Simulation summary

ωB97M-V/SMD//B3LYP-D4 run on the second transition state in the aqueous cleavage of the Ti-O bond of TiF3-OTi(OH)3 (a cluster model of TiO2) by H3PO4, 3 further explicit waters, etchant at 1 mol/L, a path on which the metal first binds the new group; at this point: H transfer finished: Ti–O(leaving group) Wiberg bond index = 0.58